HSE predicts that the W(i) defect in Al3N4Y (Cm) (chemically ordered alloy) (remark: the guest may have taken a host atom's site; this charge state isn't settled) has a distance from the W atom to its nearest neighbour, N (charge +6) of 1.83 Å and a distance from the W atom to its nearest neighbour, N (charge +5) of 1.86 Å.
HSE predicts that the W(Al) defect in ordered Sc0.125Al0.875N (Cm) (chemically ordered alloy, 2a site, 4 N neighbors, mean bond length 1.91 Å) has a distance from the W atom to its nearest neighbour, N (charge 0) of 2.00 Å, a displacement of the W atom from the lattice site (charge 0) of 0.27 Å, a distance from the W atom to its nearest neighbour, N (charge -1) of 1.93 Å, a displacement of the W atom from the lattice site (charge -1) of 0.34 Å, a distance from the W atom to its nearest neighbour, N (charge -2) of 2.04 Å and a displacement of the W atom from the lattice site (charge -2) of 0.32 Å.
r²SCAN+rVV10 predicts that the W(B) defect in h-BN has a distance from the W atom to its nearest neighbour, N (charge +2) of 1.86 Å, a displacement of the W atom from the lattice site (charge +2) of 1.14 Å, a distance from the W atom to its nearest neighbour, N (charge +1) of 1.91 Å, a displacement of the W atom from the lattice site (charge +1) of 1.25 Å, a distance from the W atom to its nearest neighbour, N (charge 0) of 1.93 Å and a displacement of the W atom from the lattice site (charge 0) of 1.37 Å.
r²SCAN gives W on Ga's site in GaAl7N8 (Cm) (an ordered alloy) (remark: this charge state isn't settled) a distance from the W atom to its nearest neighbour, N (charge 0) of 2.00 Å and a displacement of the W atom from the lattice site (charge 0) of 0.18 Å.
r²SCAN gives the W(Ta) defect in anosovite-type N5Ta3 (8f position, CN = 6 (N), average neighbour distance 2.09 Å) a distance from the W atom to its nearest neighbour, N (charge 0) of 1.85 Å and a displacement of the W atom from the lattice site (charge 0) of 0.06 Å.